Computed values

Calculations on the reaction CH3CH2CH2CH* → CH3CH2CH2C* + H* on Ir(111) with rev-vdW-DF2 (remark: this method missed its lab check; the saddle is mainly another motion than the bond's breaking) yield an activation energy from the adsorbed reactant of 0.11 eV.
With optB88-vdW//rev-vdW-DF2, we obtain for *RuCl(CO)3 → *Ru(CO)3 + *Cl over Ru(0001) (remark: the same calculation in rev-vdW-DF2 missed its lab check) an activation energy from the adsorbed reactant of 0.02 eV.
Calculations on CH3NH* → CH2NH* + H* on the Si-terminated Mo3Si(110) surface with rev-vdW-DF2 (remark: this method missed its lab check) yield an activation energy from the adsorbed reactant of 1.06 eV.
With RPBE//rev-vdW-DF2, we obtain for surface decomposition of W(CH3)2* to W(CH2)(CH3)* + H* on the Si termination of tetragonal-phase WSi2(112) (remark: the barrier may be too low, as DFT didn't follow the whole path) an activation energy from the adsorbed reactant of 0.66 eV.